{"compound": "Ag3Pt", "space_group": "Pm-3m", "system": "ε_[111] = +3%, uniaxial", "method": "AM05", "computed Eg [eV]": 0.00}
{"compound": "Ca8N2Sb2TeSe", "space_group": "Amm2", "method": "r²SCAN", "formation enthalpy [eV per atom]": -1.48}
{"compound": "SrPt2Cu3", "space_group": "P6/mmm", "method": "BEEF-vdW", "remark": "without LO-TO splitting", "ω_max(Γ) [cm⁻¹]": 212}
{"compound": "SnAgLu", "space_group": "P6_3mc", "method": "GGA-PBEsol", "300 K lattice-scattering resistivity in the basal plane [micro-ohm cm]": 17.67, "phonon-limited resistivity along the c axis at 300 K [micro-ohm cm]": 50.99, "λep": 0.108, "electron mean free path at 300 K [nm]": 23.01}
{"compound": "Zn2Pd2Ba", "space_group": "Fmmm", "method": "HSE06", "average DOS within approximately ±0.4 eV of the Fermi level [states/eV per atom]": 0.290}
{"compound": "AlZnPdTi", "space_group": "F-43m", "method": "GGA-PBEsol", "lowest ω_opt(Γ) (< 0 if imaginary) [cm⁻¹]": 121.5}
{"compound": "Al2GaBSb4", "space_group": "R3m", "method": "r²SCAN+SOC", "average DOS within approximately ±0.2 eV of the Fermi level [states/eV per atom]": 0.022}
{"compound": "IrLaGe", "space_group": "P4/nmm", "method": "GGA-PBEsol", "formation enthalpy [eV per atom]": -0.81}
{"compound": "CuRu2Mo", "space_group": "I4/mmm", "method": "optB86b-vdW", "cell volume per atom [Å^3/atom]": 13.7}
{"compound": "CuPdV2", "space_group": "P4/mmm", "system": "at the lattice parameters of V2NiCu", "method": "r²SCAN", "computed Eg [eV]": 0.00}
{"compound": "AlInBa2O5", "space_group": "Imma", "method": "r²SCAN", "remark": "without LO-TO splitting", "ω_max(Γ) [cm⁻¹]": 818}
{"compound": "hcp Al", "space_group": "P63/mmc", "system": "+1.2% shear strain between [1-100] and [0001]", "method": "EAM (force field)", "remark": "without LO-TO splitting", "ω_max(Γ) [cm⁻¹]": 290}